Calculated properties

| crystal | symmetry | system | method | remark | result | lab value |
|---|---|---|---|---|---|---|
| ordered SnS0.2Se0.4Te0.4 | R3m, #160 | - | DFT-PBEsol | - | formation energy -0.38 eV/atom | - |
| Mg5PdAl | P4/mmm | - | SG4 | without LO-TO splitting | highest zone-center phonon frequency 284 cm-1 | - |
| ordered Mg0.25Cd0.5Zn0.25O | R3m, #160 | +5.4% shear strain between [0001] and [11-20] | DFT-HSE06 | - | calculated band gap 1.53 eV | - |
| AgGa2Zr | P4/mmm, #123 | - | DFT-HSE06 | - | formation energy -0.44 eV/atom | - |
| C2KNaPd | P3m1, #156 | - | EV93 | doubtful | hole mass (harmonic mean over directions) 0.842 m_e | - |
| Sc2AsTe | P63/mmc | -3% biaxial strain in the (0001) plane | r2SCAN+D3(BJ)-ATM | - | density of states within about 0.2 eV of the Fermi level 0.498 states/eV per atom; energy relative to the unstrained cell 18.99 meV/atom; mean in-plane stress, positive in tension -4.700 GPa | - |
| AlMoPt6 | P4/mmm, #123 | - | EAM (force field) | without LO-TO splitting | highest zone-center phonon frequency 265 cm-1 | - |
| ordered Mg0.5Zn0.5S0.75Se0.25 | P3m1, #156 | +2% uniaxial strain along [11-20] | DFT-r2SCAN | - | lattice constant a 3.959 Å; lattice constant c 12.85 Å; density 3.329 g/cm³; mean distance to the nearest neighbour 2.381 Å; shortest distance from Zn to its first shell of neighbours 2.336 Å; longest distance from Zn to its first shell of neighbours 2.459 Å | - |
| AuLiPt4Rh6 | I4/mmm, #139 | - | DFT-r2SCAN | - | lowest optical phonon at the zone centre (negative if imaginary) 65.19 cm⁻¹ | - |
| CNTaW | P-6m2, #187 | - | DFT-PBEsol | - | density of states within about 0.2 eV of the Fermi level 0.178 states/eV per atom; shear modulus (Hill average) 246.9 GPa; Young's modulus (Hill average) 605.6 GPa; elastic constant C11 665.1 GPa; elastic constant C12 236.2 GPa; elastic constant C13 170.8 GPa | - |
| tetragonal HfO2 | - | at 7.5 GPa | DFT-HSE06 | - | calculated band gap 6.35 eV | HfO2 (phase not stated) at ambient pressure: band gap = 5.65 eV (indirect) |
| Ba2NF | R-3m | at 2 GPa | DFT-r2SCAN | - | volume 22.1 Å³/atom | - |
| BaN6 | Fddd, #70 | - | B3LYP+SOC | - | bulk modulus 30 GPa | BaN6 (P21/m): bulk modulus = 42 GPa |
| Ca2CdTe3 | P-3m1 | - | DD-r2SCANH | - | calculated smallest direct gap 2.741 eV | - |
| C2Hf3O | P-3m1, #164 | - | DFT (LDA) | - | formation energy -1.73 eV/atom | - |
| AgNb2 | I4/mcm, #140 | on the lattice of Nb2Pd | AM05 | doubtful: the average over energy may be far from the value at the Fermi level itself, and can even change the other way | density of states within about 0.2 eV of the Fermi level 1.101 states/eV per atom | - |